Simulation summary

Task: estimate the GGA-PBE result for SnGe$_2$Se$_3$ [P$\bar{3}$m1] (-0.5% (0001) biaxial strain).
Answer: E$_{strained}$ − E$_{unstrained}$ 0.402 meV per atom and half-trace of the in-plane stress tensor (compression negative) -0.472 GPa

Task: estimate the GFN1-xTB (tight binding) result for ordered NiGe$_{0.25}$Si$_{0.75}$ [Pm] (shear strain of +0.75% between the [100] and [001] directions) (remark: doubtful: it relaxed to a cell whose proportions differ from the given one's by over 8%).
Answer: E$_{strained}$ − E$_{unstrained}$ 0.102 meV per atom and tangential stress 0.279 GPa

Task: estimate the GGA-PBEsol result for Ga$_2$AlSb$_3$ [Pm] (+2% [001] uniaxial strain).
Answer: E$_{strained}$ − E$_{unstrained}$ 3.048 meV per atom and uniaxial tensile stress (negative in compression) 1.790 GPa

Task: estimate the PET-MAD-S 1.6 (machine-learned potential) result for InGaPAs [P$\bar{4}$m2] (+1.5% (001) biaxial strain).
Answer: E$_{strained}$ − E$_{unstrained}$ 3.182 meV per atom and half-trace of the in-plane stress tensor (compression negative) 1.388 GPa

Task: estimate the GGA-PBEsol result for In$_2$AlNSb$_2$ [I$\bar{4}$m2] (-2% (001) biaxial strain) (remark: doubtful).
Answer: E$_{strained}$ − E$_{unstrained}$ 1.999 meV per atom

Task: estimate the GGA-PBEsol result for indium nitride (under biaxial strain of +1.5% in the (10$\bar{1}$0) plane, other dimensions fixed).
Answer: E$_{strained}$ − E$_{unstrained}$ 6.093 meV per atom and half-trace of the in-plane stress tensor (compression negative) 4.302 GPa

Q: What does r²SCAN give for stishovite (silica) [P4$_2$/mnm] (-1.2% [110] uniaxial strain)?
A: The E$_{strained}$ − E$_{unstrained}$ is 2.168 meV per atom and the uniaxial tensile stress (negative in compression) is -7.566 GPa.

Q: What does SevenNet-0 (machine-learned potential) give for a sheet of VCl3 (-1.2% biaxial strain in its plane)?
A: The E$_{strained}$ − E$_{unstrained}$ is 0.781 meV per atom and the avg. in-plane σ$_{2D}$ (tension > 0) is -0.271 N/m.